Computed values

According to r2SCAN with the coupling to phonons, hexagonal Ba-Ni-Cu compound Ba2Ni2Cu (P63mc) has a Sommerfeld constant from r2SCAN with any spin-orbit coupling correction included of 9.85 mJ/(mol K²).